Simulation summary

[r²SCAN+rVV10] a free-standing (110) film of 4 cation layers cut from rutile (P42/mnm) TiO2, bare (remark: not checked against measurements; these methods wrongly put other TiO2 phases below rutile): excess energy over the rutile-type (P42/mnm) bulk crystal = 248.9 meV per cation